silicon carbide (SiC) (P6₃mc, No. 186), shear displacement of 1/3[1̄100] across the (0001) slip plane, glide set of the 4H polytype, with 2×10²⁰ valence-band holes per cubic centimetre | PBEsol on r2SCAN geometries (remark: not checked against measurements) | γ_usf with in-plane atomic positions held fixed and relaxation along the plane normal: 2878 mJ/m² | γ-surface energy at the full slip vector, atoms relaxed only perpendicular to the slip plane: 17.2 mJ/m²
bare Mo(110) surface, reaction Mo(MeCp)(CO)2(NO) → O* + C8H7MoNO2* (Mo(MeCp)(CO)2(NO) = dicarbonyl(methylcyclopentadienyl)(nitrosyl)molybdenum) at a full inhibitor layer of acetylacetone (enol) (bound by Hacac → C5H7O2* + ½ H2; 3.3 per nm²), less one molecule per cell,, supercell area 1.54 nm², p_gas = 10 Pa | transition-state theory on r2SCAN+rVV10 (remark: not checked against measurements; a spectator ligand has slipped on or left its metal; from a constrained structure, not a true saddle; with estimated vibrations) | log10 of the prefactor of the reaction from the adsorbed state in s⁻¹ at 250 °C: 13.1 | log10 of the rate constant from the adsorbed state in s⁻¹ at 250 °C: 12.7
SiCl(CH₃)₃ adsorbed on the W(110) surface | optB88-vdW//rev-vdW-DF2 (remark: the same calculation in rev-vdW-DF2 missed its lab check) | adsorption energy E_ads (negative = bound): -0.74 eV | formation energy (gas-phase reference states: CH₄, SiH₄, HCl, H₂): -1.12 eV
bare Ir(111), Si atom (in C2H6NSi; bonded to N, and to 3 Ir of the surface) of reacted SiH3(NMe2) (split into C2H6NSi (on Ir) and 3 × H (on Ir)), coverage 0.98 per nm² | PBEsol ΔSCF on r2SCAN+rVV10 geometries (remark: not checked against measurements; other products may be lower) | core-level Si 2p3/2 binding-energy shift (relative to Si bonded to 3 H and N in gaseous SiH3(NMe2), after adding the adsorbate-free surface's work function): -0.94 eV